Simulation summary

r2SCAN gives a pair made of a substitutional N impurity and a substitutional B impurity in germanium (at the measured lattice, charge 0, atom: Ge with 1 N at 1.96 Å and 3 Ge at 2.47 to 2.52 Å, 2.0 Å from the defect) a net Bader charge on Ge in the ground state of 0.50 e and a change in Ge Bader charge relative to the perfect crystal of 0.50 e.